Calculated properties

Na4InBr5 (I4/m), (100) surface, 19.2 Å film by r2SCAN → CBM depth below vacuum 1.71 eV
YSbS3 (P21/m), (010) surface, 10.1 Å film by HSE06 → CBM depth below vacuum 3.28 eV
NaCd4P3 (R-3m), (11-20) surface, 6.5 Å film by TM → CBM depth below vacuum 4.55 eV
Rb2Sb2Al2O7 (P-3m1), (10-11) surface, 12.7 Å film by MVS → CBM depth below vacuum 2.36 eV
SrMgGe (Pnma), (001) surface, 12.7 Å film by r²SCAN+D3(BJ) → CBM depth below vacuum 2.12 eV
(1 0 0)-oriented In4PAs3 surface (Pmn21, #31), film thickness 10.7 Å by PBEsol+D3 → CBM depth below vacuum 4.23 eV
(11-20)-oriented YInSe2 surface (R3m, #160), film thickness 8.1 Å by r²SCAN+SOC → CBM depth below vacuum 2.94 eV
KSnFBr2 (P21/m, #11), free-standing 2D crystal, 1-layer by rVV10 → CBM depth below vacuum 3.00 eV
AgInTiS3, thin film exposing the (010) face, about 8 Å thick, orientation given in the ordered crystal's axes, with thallium in place of the outermost indium by r2SCAN → CBM depth below vacuum 4.14 eV
(1 0 0)-oriented MgZn2Se2Te surface (Imm2, #44), film thickness 4.1 Å by r2SCAN → CBM depth below vacuum 2.95 eV
(11-20)-oriented CuPt-ordered In2PAs surface, film thickness 6.3 Å by WC → CBM depth below vacuum 4.43 eV
CaO4Cl2, free-standing 2D crystal by HSE06 → CBM depth below vacuum 1.08 eV
PbZnTe2 (P3m1, #156), free-standing 2D crystal, 2-layer slab by TASK (remark: doubtful) → CBM depth below vacuum 3.70 eV
Hf3Zr2S2Se8, free-standing 2D crystal by HSE06 → CBM depth below vacuum 4.89 eV
(1 0 0)-oriented MgZnO2 surface (Pmma, #51), film thickness 14.8 Å by vdW-DF2 → CBM depth below vacuum 3.25 eV
(1 0 0)-oriented tetragonal zircon BiVO4 surface, film thickness 3.7 Å by HSE06 → CBM depth below vacuum 3.52 eV
CdZrF6 (Fm-3m), (001) surface, 16.9 Å film by PBEsol → CBM depth below vacuum 4.17 eV
(1 0 0)-oriented CdZnO2 surface (Pna21, #33), film thickness 8.8 Å by r2SCAN → CBM depth below vacuum 4.79 eV
YZnAsO (R-3m), (11-20) surface, 9.8 Å film by SOGGA → CBM depth below vacuum 3.05 eV
(11-20)-oriented MgCdZnSe3 surface (P3m1, #156), film thickness 6.2 Å by TASK → CBM depth below vacuum 2.63 eV
(0 1 0)-oriented MgHg2SeTe2 surface (Cm, #8), film thickness 6.8 Å by r2SCAN → CBM depth below vacuum 3.91 eV
Mg2HfO4 (C2/m), (100) surface, 5.3 Å film by LDA → CBM depth below vacuum 2.20 eV
Al3PAs2 (Imm2), (010) surface, 6.0 Å film by PBEsol → CBM depth below vacuum 5.17 eV
NaH (Fm-3m), (001) surface, 9.6 Å film by r2SCAN → CBM depth below vacuum 0.64 eV
HgTl2SnI4 (C2/m), (010) surface, 4.6 Å film by PBEsol → CBM depth below vacuum 3.34 eV
(0001)-oriented YbAl2Ge2 surface (P-3m1, #164), film thickness 20.2 Å by MGGAC (remark: 4f levels left out) → CBM depth below vacuum 4.38 eV
(1 1 0)-oriented MgSO4 surface (I41/amd, #141), film thickness 11.6 Å by TASK → CBM depth below vacuum 0.34 eV
LiGaSi (F-43m), (110) surface, 4.1 Å film by HISS → CBM depth below vacuum 3.26 eV
BaCdOS, thin film exposing the (11-20) face, about 8 Å thick, orientation given in the ordered crystal's axes, with lead in place of the outermost barium by PBEsol → CBM depth below vacuum 3.11 eV
(10-10)-oriented Rb2AuCl surface (R-3m, #166), film thickness 8.1 Å by mBEEF → CBM depth below vacuum 2.25 eV
CaTlTeI, free-standing 2D crystal by r²SCAN+D3(BJ) (remark: doubtful) → CBM depth below vacuum 3.49 eV
(0 0 1)-oriented RhTaO4 surface (P2/c, #13), film thickness 10.2 Å by BEEF-vdW → CBM depth below vacuum 5.78 eV